First-principles data

amorphous Ga-Zn oxide (Ga:Zn = 1:1), O atom (neighbours Ga at 1.86 Å (which has 4 O), Ga at 1.87 Å (4 O), Zn at 2.01 Å (4 O); 2.56 Å from the defect) at interstitial H (charge 0; as H on metal; nearest metals Zn at 1.7 Å, Zn at 2.0 Å, Ga at 3.0 Å, Ga at 3.1 Å and Ga at 3.1 Å) | LAK on r2SCAN geometries (remark: a learned potential made the glass; this form is never the stable one in HSE06) | ¹⁷O Fermi contact term: -55.7 MHz | smallest-magnitude ¹⁷O A-tensor principal component: -40.2 MHz | intermediate-magnitude ¹⁷O A-tensor principal component: -40.2 MHz | ¹⁷O hyperfine tensor eigenvalue of greatest magnitude: -86.8 MHz
alpha-quartz silica, defect pair of a substitutional carbon impurity at the silicon site and a substitutional germanium impurity at the silicon site, charge +1, C1 symmetry, atom: the defect's C, with 3 O as neighbours | r²SCAN | largest eigenvalue of the on-site force-constant matrix (all other atoms held fixed): 75.4 eV/Å² | on-site force constant along the intermediate principal axis (all other atoms fixed): 70.8 eV/Å² | on-site IFC (softest axis, other atoms fixed): 18.5 eV/Å²
an isolated pair of neutral N and Ar atoms, lowest electronic state found, relative to the separate atoms | scalar-relativistic LDA (remark: not checked against measurements) | interatomic potential energy U(r) at r = 2.4 Å: 0.131 eV | interatomic potential energy U(r) at r = 2.6 Å: 0.008 eV | interatomic potential energy U(r) at r = 2.8 Å: -0.037 eV | interatomic potential energy U(r) at r = 3 Å: -0.046 eV
RuO₂ on Ru(0001) with 7.9 preadsorbed CO per nm², simulation cell of 1.02 nm² in the surface plane | r2SCAN+rVV10//rev-vdW-DF2 (remark: the same calculation in rev-vdW-DF2 missed its lab check on clean surfaces) | E_ads (negative if bound): -4.91 eV | shift in adsorption energy vs. the clean surface (positive if weaker): 0.59 eV
amorphous InGaZnO₄ with a low mass density of 5.24 g cm⁻³, O atom (bonded to 2 In and 2 Zn; 3.03 Å from the defect) at interstitial H (charge +1; as a hydroxyl; nearest metals Zn at 2.4 Å, Zn at 2.4 Å, In at 2.7 Å, In at 2.7 Å and In at 2.7 Å) | r²SCAN (remark: not checked against measurements; a learned potential made the glass; without the cell's charged background, about 0.2 eV higher per unit of positive charge; with the core hole its sign may differ) | initial-state O 1s core-level binding energy shift relative to the O average in the defect-free film: 0.84 eV | initial-state contribution to the O 1s binding energy shift, referenced to the same atom with no defect present: 0.30 eV
gaseous trimethylamine (NMe3), N atom (bonded to 3 C), isolated gas-phase molecule | r2SCAN+rVV10 | N-C bond distance: 1.45 Å
amorphous indium gallium oxide with an atomic In:Ga ratio of 2:1, In atom (bonded to 6 O; 3.85 Å from the defect) at an O vacancy holding one H (charge -1; as H on metal; the missing O was bonded to 3 In and 1 Ga; nearest metals In at 1.7 Å, Ga at 2.2 Å, In at 2.2 Å, Ga at 2.5 Å and Ga at 3.5 Å) | HSE06 on r2SCAN geometries (remark: such values missed their lab check, which had only other elements; a learned potential made the glass; metals trap two of the electrons, and in HSE06 such forms are almost never as stable as charge +1) | ¹¹⁵In C_Q: 124 MHz
interstitial H in amorphous In-Ga-Zn-O with an In:Ga:Zn atomic ratio of 1:1:2, E_F at CBM, ½H₂ as reference state, 162-atom structure no. 5 | HSE06 (relaxed in HSE06) (remark: a learned potential made the glass; not checked against measurements) | formation energy at the most stable site in charge state +1: -0.99 eV | formation energy at the most stable site in charge state -1 (hydride only at charge -1): 0.77 eV
amorphous oxide with a metal composition of In:Ga:Zn = 1:4:1, Ga atom (bonded to 4 O; to 5 O without the defect; 2.12 Å from the defect) at an O vacancy (charge 0; the missing O was bonded to 3 Ga; nearest metals Ga at 1.4 Å, Ga at 1.6 Å, Ga at 2.1 Å, Ga at 2.8 Å and Ga at 3.4 Å) | LAK on r2SCAN geometries (remark: such values missed their lab check; a learned potential made the glass) | nuclear quadrupole coupling constant C_Q of ⁷¹Ga: -22.6 MHz
Si dangling bond (backed by three O) near the interface of SiO2 on Si(001) under 1.5% biaxial compression, at a depth of 3.3 Å in amorphous SiO₂ from interface 2 | HSE (remark: one site in one model; this method missed its lab check) | Fermi-contact term A_iso for Si-29, atom of highest spin density, q = 0: -1112.3 MHz
GaN, layered hexagonal, buckling suppressed by constraint, Gd dopant on 16.7% of cation sites, lattice-matched in plane to wurtzite (0001), biaxially strained by +1%, one SQS supercell (Ga₄₀Gd₈N₄₈) | HSE06 on r2SCAN+rVV10 geometries (remark: not checked against measurements; 4f levels left out) | valence band maximum relative to that of the wurtzite film, aligned at the anions: 0.41 eV | conduction-band edge referenced to that of the wurtzite film, with anion-site alignment: 0.10 eV
ZnCl* → Zn* + Cl* on Cu(111) | optB88-vdW//rev-vdW-DF2 (remark: the same calculation in rev-vdW-DF2 missed its lab check) | intrinsic activation energy of the surface step, from the adsorbed reactant: 0.24 eV
perovskite SrTiO3 with 4 La for Sr and 4 Al for Ti in 8 formula units, one quasi-random cell, stress-free, space group Cc, pseudocubic axes a ≤ b ≤ c | GGA-PBEsol (remark: the same calculation in r2SCAN+rVV10 missed its lab check; omits the quantum motion that keeps real SrTiO3 non-polar) | soft TO mode frequency for E ∥ a: 166 cm⁻¹ | soft-mode frequency along the b axis: 143 cm⁻¹ | frequency of the soft mode polarized along c: 143 cm⁻¹ | a-axis soft-mode contribution normalized to the a-axis ionic dielectric constant: 0.35 | relative contribution of the soft mode to the lattice dielectric constant along b: 0.29 | soft-mode fraction of the ionic dielectric constant along c: 0.29
W(110) at a terrace loading of 0.9 Cl/nm², etch step *WCl4 + *Cl → WCl5(g) (the W is an adatom, and takes Cl from the terrace), lateral cell area of 1.13 nm² | r2SCAN+rVV10 (remark: the open-shell product is less sure) | ZPE(separated products) − ZPE(reactants): -0.02 eV
gaseous SiMe(OMe)2, name: dimethoxo(methyl)silicon | ωB97X-D3(BJ) | net atomic charge of silicon in the Hirshfeld scheme: 0.36 e | Hirshfeld charge of the methyl ligand: -0.05 e | charge on each OCH3 ligand (Hirshfeld): -0.15 e | unpaired spin population on silicon from Hirshfeld analysis: 0.70 | Hirshfeld spin population on CH₃: 0.10 | integrated Hirshfeld spin density on each methoxo ligand: 0.1
reaction Ti(CH3C(CH2)CH3)(N(CH3)2)2Cl* → Ti(N(CH3)2)2Cl* + CH3C(CH2)CH3* on Al-terminated γ-TiAl(110) | RPBE//rev-vdW-DF2 (remark: the program warned about an electronic state) | intrinsic activation energy of the surface step, from the adsorbed reactant: 0.34 eV
B at the coincidence interface of Mo(110) with Ta-terminated WC-type TaN(0001), one solute atom per 1.05 nm², matched at 15:14 surface cells, rotated by 0.4°, TaN strained by 1.4% and -0.7% | RPBE (remark: the same calculation in r2SCAN missed its lab check; an idealized interface, with no sites tried inside the TaN) | Rice-Wang change in work of separation per solute atom, solute on the Mo fracture surface (negative if embrittling): 0.27 eV
amorphous HfO₂ surface bearing 6.7 OH groups per nm², (cyclopentadienyl)tris(dimethylamido)hafnium adsorbed on a full inhibitor layer of bis(dimethylamino)dimethylsilane (bound by SiMe2(NMe2)2 + H* → SiC4H12N* + C2H7N; 1.7 per nm²), less one molecule per cell,, 1.19 nm² supercell, gas pressure 10 Pa | transition-state theory on optB88-vdW//r2SCAN+rVV10 (remark: not checked against measurements; one patch of a glass that a learned potential made; with estimated vibrations) | lg θ_eq for molecular adsorption at 250 °C, with no reactions considered: -0.1
monoclinic (P21/c) ZrO2 with Y on 6.25% of the cation sites, Ga on 6.25% of the cation sites and compensating vacancies on 3.12% of the O sites, stress-free, one quasi-random Zr28Y2Ga2O62 cell | GGA-PBEsol | orientationally averaged static dielectric constant, clamped cell: 19.9 | lowest principal low-frequency permittivity at constant strain, electronic plus ionic: 17.1 | ε_2^S (static, ε_1^S ≤ ε_2^S ≤ ε_3^S, principal values): 20.5 | greatest principal value of the static relative permittivity tensor at zero strain change: 22.2
interstitial H in amorphous In-Zn oxide (In:Zn = 1:3) | r²SCAN (remark: a learned potential made the glass; not checked against measurements; some of its traps are shallow in r2SCAN, and may ionise in a larger cell) | standard deviation across sites of the energy of a hydroxyl next to two trapped electrons relative to the hydride in charge state -1: 0.44 eV
clean (110) surface of molybdenum, C atom (bonded to H and 2 C, and to Mo of the surface; C-C 1.45 Å, C-surface Mo 2.20 Å; one of 3 alike) of intact adsorbed aniline, coverage = 0.89/nm2 | r2SCAN on r2SCAN+rVV10 geometries | C Bader charge (ground state): -0.12 e | q_Bader(C) with the core hole (hole charge included): -1.24 e | Bader electron gain ΔN of the adsorbate in response to core ionization (overestimates the transferred charge): 0.85 | max–min spread in initial-state C 1s chemical shifts among like atoms: 0.25 eV
gas-phase reaction cyclo[C(CH2CH3)(SiH3)CHCHCHCH] → cyclo[C(SiH3)CHCHCHCH] + C2H5 | a collision-limit estimate on PBE0-D3(BJ) with Lindemann falloff (remark: not checked against measurements) | log10 of the upper limit to the rate constant in s⁻¹ at 300 °C in 100 Pa of N₂: -5.1
gas-phase dissociative ionization e⁻ + SnMe(NH2)2 → Sn(NH2)2 + CH3⁺ + 2 e⁻ | PBE0-D3(BJ)//ωB97X-D3(BJ) (remark: not checked against measurements) | thermodynamic threshold (T = 0 K): 10.90 eV
hydrogen-passivated germanium (110) surface, reaction SiH4(g) + H* → SiH3* + H2(g) (exchange with a surface group; the molecule's Si atom gives one of its own H atoms to the leaving group, and takes the surface's) at a surface Ge atom, 1.36 nm² slab cell | transition-state theory on ωB97M-V//r2SCAN+rVV10 (remark: not checked against measurements; a lower path may exist) | base-10 logarithm of the per-site rate (s⁻¹, per free site) of barrier crossing from the gas at 1 Torr and 300 °C: -14.7 | base-10 logarithm of the per-site rate (s⁻¹, per free site) of barrier crossing from the gas at 1 Torr and 400 °C: -11.6 | base-10 logarithm of the per-site rate (s⁻¹, per free site) of barrier crossing from the gas at 1 Torr and 500 °C: -9.3
an isolated pair of neutral Li and I atoms, lowest electronic state found, positive if the I end is positive | scalar-relativistic r2SCAN | dipole moment with the atoms 0.1 Å apart: 0.06 D | dipole moment with the atoms 0.125 Å apart: 2.03 D | dipole moment with the atoms 0.15 Å apart: 2.38 D | dipole moment with the atoms 0.2 Å apart: -0.59 D | dipole moment with the atoms 0.25 Å apart: -0.43 D | dipole moment with the atoms 0.3 Å apart: -0.54 D
non-crystalline MoO₃ bearing 4.1 surface OH per nm² as a stand-in for the native oxide of Mo metal in comparison with non-crystalline SiO₂ bearing 4.1 surface OH per nm², initial uptake of HfCl4 with no inhibitor, at 10 Pa precursor | transition-state theory on rev-vdW-DF2//r2SCAN+rVV10 (no better than guessing on published processes) (remark: this method missed its lab check on sticking probabilities; first steps on ideal surfaces, not a film's selectivity; one patch of a glass that a learned potential made; the slab has a lower form; this approach missed its lab check on selectivity) | log10 of the uptake rate on oxidised Mo over that on SiO₂ at 150 °C: -0.1 | log10 of the uptake rate on oxidised Mo over that on SiO₂ at 250 °C: 0.0 | log10 of the uptake rate on oxidised Mo over that on SiO₂ at 350 °C: 0.2
wurtzite gallium nitride, defect pair of a missing gallium atom and the hydrogen interstitial, charge -2, Cs symmetry, local vibrational mode: the 3rd highest of 4, a bend or wag of H across its bond to N | r²SCAN | vibrational frequency in the harmonic approximation: 1030 cm⁻¹ | mode wavenumber in the harmonic approximation (one N 1.03 Å from the defect's H labelled as ¹⁵N rather than ¹⁴N): 1027 cm⁻¹
(111)-oriented silicon in which every top surface atom carries one H atom, etch step (*Si)3SiBr + Br2(g) → (*Si)2SiBr2 + *SiBr (Br2 breaking the Si-Si back bond), periodic slab with a lateral area of 1.15 nm² | RPBE//r2SCAN+rVV10 (remark: not checked against measurements) | reactant adsorption energy (negative if bound): 0.08 eV
Cu_Ta defect 1.2 Å beneath the Si-terminated (10-12) surface of TaSi₂ | rev-vdW-DF2 | vertical offset of Cu above the highest atoms of the clean substrate: -1.43 Å | off-site displacement of Cu: 0.29 Å | Cu–Si NN distance: 2.45 Å | Bader effective charge of Cu: -0.10 e | maximum host-atom displacement: 0.63 Å
gas-phase dissociative ionization e⁻ + GeH3(NMe2) → GeH2(NMe2) + H⁺ + 2 e⁻ | ωB97M-V//ωB97X-D3(BJ) (remark: not checked against measurements) | thermodynamic threshold (T = 0 K): 16.78 eV
gaseous XeF3, name: xenon trifluoride | r2SCAN-D4//ωB97X-D3(BJ) (remark: not checked against measurements) | ionization energy without geometry relaxation: 11.87 eV | adiabatic ionization energy (AIE): 10.86 eV | vertical first electron affinity: 3.38 eV | adiabatic electron affinity EA_ad: 3.99 eV | negative-ion vertical detachment energy: 4.23 eV
cubic BAs [F-43m], Mg on B's site, charge -1, no free-carrier scattering, 1e20 defects/cm³ | PBEsol (partly with r2SCAN force constants) + T-matrix and Boltzmann transport (remark: the same calculation in r2SCAN missed its lab check on dopants that give free carriers) | κ_L at 200 K: 169 W/m·K | κ_L at 400 K: 106 W/m·K | κ_L at 600 K: 83.9 W/m·K